Pt8B2P [C2/m]
functional: DFT (r2SCAN)
partial DOS of Pt 5d states at EF per eV and Pt atom: 0.41
partial DOS of B 2p states at EF per eV and B atom: 0.16
partial DOS of P 3p states at EF per eV and P atom: 0.21

barium lutetium tantalate (Ba2LuTaO6) [Fm-3m]
functional: DFT (r2SCAN)
highest pure quadrupole resonance frequency of oxygen: 0.050 MHz

GaAuLa4 [P21/m]
functional: DFT (r2SCAN)
volume magnetization μ0M: 0.042 T
P(EF): 4 %

Ga4Ir2NiSr [R-3m]
functional: DFT (r2SCAN)
ρλ along the worst axis: 48.2 ×10⁻¹⁶ Ω m²

ZnNaK2B5O10 [C2/c]
functional: DFT (r2SCAN)
shortest B–O distance: 1.33 angstrom
shortest Zn–O distance: 1.95 angstrom
shortest Na–O distance: 2.42 angstrom
shortest K–O distance: 2.61 angstrom

Hf4GeSb7 [Pm]
functional: DFT (r2SCAN)
intraband plasma frequency: 2.53 eV
vF,rms: 4.34 ×10⁵ m/s
ρλ: 35.8 ×10⁻¹⁶ Ω m²
minimum plasma frequency: 1.23 eV
Drude plasma energy (maximum over directions): 3.29 eV
resistivity scaling figure of merit ρλ for the best axis: 22.3 ×10⁻¹⁶ Ω m²

Ti4Te5S [C2/m]
functional: DFT (r2SCAN)
ε2^inter(3 eV): 13
ε2^inter(5 eV): 6.7

ordered MgTe0.5S0.5 [P3m1]
functional: GW (G0W0 from r2SCAN)
calculated minimum direct band gap: 3.33 eV
QP weight at the VBM: 0.80
Z_CBM: 0.82
calculated Eg^SOC: 3.06 eV
calculated minimum direct band gap with spin-orbit coupling: 3.06 eV

GaPt4Mn3 [I4/mmm]
functional: DFT (r2SCAN)
bulk elastic modulus: 185 GPa

Pd3NiFe4 [C2/m]
functional: DFT (r2SCAN)
average volume per atom: 13.1 Å³/atom

Pd2AgS3 [P-3m1]
functional: DFT (r2SCAN)
average volume per atom: 18.4 Å³/atom

MnNdGe [P4/nmm]
functional: DFT (r2SCAN)
average volume per atom: 21.7 Å³/atom